When Cd5S4Se in Imm2 (-1.2% strain applied along the [001] axis) is calculated with Stillinger-Weber (force field), the strain energy Es is 0.999 meV per atom and the σ (uniaxial, tension positive) is -1.025 GPa.